Simulation summary

Q: What does r2SCAN give for the (112) facet of SrMgAu2Ga (#119) (Au-terminated, with SrMgGa beneath)?
A: The tensile surface stress averaged over directions is 0.6 N/m.

Task: estimate the r2SCAN result for the (101) facet of LaCoSb2 (#129) (Sb-terminated, with CoSb beneath).
Answer: tensile surface stress averaged over directions 0.8 N/m

Q: What does r2SCAN give for the (10-10) facet of NiRh3Ga2 (#164) (RhGa-terminated, with NiRh beneath)?
A: The tensile surface stress averaged over directions is 2.6 N/m.

Q: What does r2SCAN give for the (14-50) facet of Sc6VO12 (#148) (terminated by 2 O, with Sc6VO8 beneath)?
A: The tensile surface stress averaged over directions is 1.8 N/m.

Q: What does r2SCAN+rVV10 give for the (110) facet of NbTe4 (#124) (Te-terminated, with Te and Nb beneath)?
A: The tensile surface stress averaged over directions is -0.2 N/m.

Q: What does r2SCAN give for the (010) facet of NbPS (#71) (P-terminated, with Nb2S2 beneath)?
A: The tensile surface stress averaged over directions is 3.0 N/m.

Q: What does r2SCAN give for the (121) facet of Magnéli phase Ti5O9 (terminated by half a layer of O, with half a layer of O and O beneath)?
A: The tensile surface stress averaged over directions is 0.2 N/m.

Task: estimate the r2SCAN result for the (001) facet of ThCr2Si2-type BaNi2As2 (terminated by half a layer of Ba, with As beneath).
Answer: tensile surface stress averaged over directions 0.9 N/m

Task: estimate the r2SCAN+rVV10 result for the (001) facet of Au3Sn2Sb2 (#12) (Sb-terminated, with Au beneath).
Answer: tensile surface stress averaged over directions 1.7 N/m

Q: What does r2SCAN+rVV10 give for the (710) surface of CsCu2Sc3Te6 (C2/m) (ending in CuTe over CsSc3Te4)?
A: The tensile surface stress averaged over directions is 0.0 N/m.

Task: estimate the r2SCAN+rVV10 result for the (001) surface of KGdGeS4 (P21) (ending in K over S).
Answer: tensile surface stress averaged over directions 0.1 N/m

Task: estimate the r2SCAN result for the (001) facet of LaCo2AsN (#63) (terminated by half a layer of LaAs, with Co beneath).
Answer: tensile surface stress averaged over directions 0.5 N/m

Task: estimate the r2SCAN result for the (111) surface of Li2Ca (Fd-3m) (ending in half a plane of Li over Ca).
Answer: tensile surface stress averaged over directions 0.4 N/m

Task: estimate the r2SCAN result for the (10-11) facet of SrAl2Si2 (#164) (Al-terminated, with Si beneath).
Answer: tensile surface stress averaged over directions 0.3 N/m

Q: What does r2SCAN give for the (0001) facet of HfTi2C2 (#166) (Ti-terminated, with C beneath)?
A: The tensile surface stress averaged over directions is -0.9 N/m.

Task: estimate the r2SCAN result for the (103) surface of LaRu2As2 (I4/mmm) (ending in Ru over As).
Answer: tensile surface stress averaged over directions 0.1 N/m